At the VASP (HSE06 on PBE+U geometries) level, Sb-doped GaN shows a defect energy level relative to the valence band maximum of 1.189 eV, a log10 of the hole-capture rate coefficient of -12.3 cm³/s and a radiative electron capture coefficient of 1.97 10⁻¹³ cm³/s.